{"compound": "chromium molybdenum fluoride CrMoF6", "space_group": "No. 148", "method": "HSE06", "remark": "doubtful: a label or description may not fit the structure that was computed", "lattice constant a [Å]": 5.206, "lattice constant c [Å]": 13.72}
{"compound": "Mg1 Se1 Te5 Zn5", "space_group": "No. 156", "method": "PBEsol", "lattice constant a [Å]": 4.279, "lattice constant c [Å]": 20.94}
{"compound": "C1 Cr3 N6 W4", "space_group": "No. 156", "method": "PBEsol", "lattice constant a [Å]": 2.797, "lattice constant c [Å]": 19.07}
{"compound": "Cd2Zn3Se2Te3", "space_group": "Cm", "system": "P substituting for Se (next to 2 Cd and 2 Zn), 1 in 6", "method": "r²SCAN", "lattice constant a [Å]": 14.27, "lattice constant b [Å]": 4.306, "lattice constant c [Å]": 10.53, "mean distance from the doped site to its 4 nearest neighbours [Å]": 2.405, "change in volume per atom [%]": -0.994}
{"compound": "magnesium cadmium zinc selenide MgCdZn2Se4", "space_group": "No. 121", "system": "Cu_{Mg} center, 1 of 5 replaced", "method": "r²SCAN", "lattice constant a [Å]": 5.792, "lattice constant c [Å]": 11.80, "mean distance from the doped site to its 4 nearest neighbours [Å]": 2.422, "change in volume per atom [%]": -1.188}
{"compound": "Bi1 Ga1 O6 Te1", "space_group": "No. 149", "system": "Al_{Ga} center, 1 of 6 replaced", "method": "r²SCAN", "lattice constant a [Å]": 5.149, "lattice constant c [Å]": 5.011, "mean distance from the doped site to its 6 nearest neighbours [Å]": 1.916, "change in volume per atom [%]": -0.518}
{"compound": "intermetallic PtNi3CuAl3", "space_group": "No. 99", "system": "Ag_{Pt} center, 1 of 4 replaced", "method": "r²SCAN", "lattice constant a [Å]": 2.877, "lattice constant c [Å]": 11.80, "mean distance from the doped site to its 14 nearest neighbours [Å]": 2.793, "change in volume per atom [%]": 0.619}
{"compound": "Ge1 Se1 Sn2 Te2", "space_group": "No. 156", "system": "Bi_{Se} center (next to 6 Sn), 1 of 6 replaced", "method": "r²SCAN", "lattice constant a [Å]": 4.294, "lattice constant c [Å]": 22.49, "mean distance from the doped site to its 6 nearest neighbours [Å]": 3.145, "change in volume per atom [%]": 0.830}
{"compound": "strontium calcium silicide Sr5Ca3Si4", "space_group": "No. 6", "system": "Ge_{Si} center (site 4 of 4), 1 of 8 replaced", "method": "HSE06", "lattice constant a [Å]": 8.124, "lattice constant b [Å]": 4.984, "lattice constant c [Å]": 9.247, "mean distance from the doped site to its 9 nearest neighbours [Å]": 3.317, "change in volume per atom [%]": 0.196}
{"compound": "intermetallic Fe4Co3Ni9", "space_group": "No. 115", "system": "Pd_{Ni} center (site 3 of 5), 11.1% Pd-doped", "method": "r²SCAN", "lattice constant a [Å]": 3.571, "lattice constant c [Å]": 14.02, "mean distance from the doped site to its 12 nearest neighbours [Å]": 2.563, "change in volume per atom [%]": 2.839}
{"compound": "orthorhombic magnesium silicon nitride", "system": "Se_{N} center (site 1 of 2), 1 of 16 replaced", "method": "HSE06", "lattice constant a [Å]": 5.316, "lattice constant b [Å]": 6.561, "lattice constant c [Å]": 5.112, "mean distance from the doped site to its 2 nearest neighbours [Å]": 2.308, "change in volume per atom [%]": 5.407}
{"compound": "intermetallic CoNi", "space_group": "No. 164", "method": "PBEsol", "lattice constant a [Å]": 2.456, "lattice constant c [Å]": 7.960, "density [g/cm³]": 9.396, "mean distance to the nearest neighbour [Å]": 2.426, "shortest distance between two atoms [Å]": 2.406}
{"compound": "As3 Ga1 In3 Sb1", "space_group": "No. 160", "system": "Fe_{Ga} center, 1 of 4 replaced", "method": "r²SCAN", "lattice constant a [Å]": 4.323, "lattice constant c [Å]": 42.37, "mean distance from the doped site to its 4 nearest neighbours [Å]": 2.568, "change in volume per atom [%]": -0.052}
{"compound": "B1 F1 K1 O4 P1", "space_group": "No. 9", "system": "Al_{B} center, 1 of 6 replaced", "method": "HSE06", "lattice constant a [Å]": 4.410, "lattice constant b [Å]": 8.053, "lattice constant c [Å]": 12.38, "mean distance from the doped site to its 4 nearest neighbours [Å]": 1.718, "change in volume per atom [%]": 3.643}
{"compound": "Al1 B1 Li2 S4", "space_group": "No. 82", "system": "Be_{B} center, 1 of 8 replaced", "method": "r²SCAN", "lattice constant a [Å]": 5.490, "lattice constant c [Å]": 9.281, "mean distance from the doped site to its 4 nearest neighbours [Å]": 2.101, "change in volume per atom [%]": 0.694}
{"compound": "platinum indium germanide Pt5InGe", "space_group": "No. 123", "system": "Ir_{Pt} center (12-fold site), 1 of 20 replaced", "method": "r²SCAN", "lattice constant a [Å]": 3.984, "lattice constant c [Å]": 7.196, "mean distance from the doped site to its 12 nearest neighbours [Å]": 2.838, "change in volume per atom [%]": -0.181}
{"compound": "Al7 As3 P4", "space_group": "No. 5", "method": "r²SCAN", "lattice constant a [Å]": 12.43, "lattice constant b [Å]": 5.558, "lattice constant c [Å]": 8.785}
{"compound": "As1 Sc3 Se2", "space_group": "No. 12", "method": "r²SCAN", "lattice constant a [Å]": 6.683, "lattice constant b [Å]": 11.64, "lattice constant c [Å]": 3.868, "density [g/cm³]": 4.974, "mean distance to the nearest neighbour [Å]": 2.695, "mean distance from Se to its 6 nearest neighbours [Å]": 2.763}
{"compound": "intermetallic PdCu5", "space_group": "No. 65", "system": "Pt_{Cu} center (site 1 of 3), 1 of 30 replaced", "method": "r²SCAN", "lattice constant a [Å]": 3.714, "lattice constant b [Å]": 10.61, "lattice constant c [Å]": 3.711, "mean distance from the doped site to its 12 nearest neighbours [Å]": 2.639, "change in volume per atom [%]": 1.019}
{"compound": "intermetallic MgGa2", "space_group": "No. 227", "method": "r²SCAN", "lattice constant a [Å]": 7.615}
{"compound": "potassium gold bromide KAuBr6", "space_group": "No. 2", "method": "r²SCAN", "lattice constant a [Å]": 5.196, "lattice constant b [Å]": 7.294, "lattice constant c [Å]": 7.740}
{"compound": "intermetallic YTi2Rh2", "space_group": "No. 139", "method": "r²SCAN", "lattice constant a [Å]": 4.231, "lattice constant c [Å]": 10.61}
{"compound": "scandium gallium aluminum nitride Sc2GaAl3N6", "space_group": "No. 99", "system": "Ca_{Sc} center (site 1 of 2), 1 of 8 replaced", "method": "r²SCAN", "lattice constant a [Å]": 3.030, "lattice constant c [Å]": 12.74, "mean distance from the doped site to its 6 nearest neighbours [Å]": 2.248, "change in volume per atom [%]": 1.281}
{"compound": "C2 Hf4 N5 Ti3", "space_group": "No. 160", "system": "Bi_{Hf} center (site 2 of 4), 25% Bi-doped", "method": "PBEsol", "lattice constant a [Å]": 3.142, "lattice constant c [Å]": 57.96, "mean distance from the doped site to its 6 nearest neighbours [Å]": 2.767, "change in volume per atom [%]": 9.664}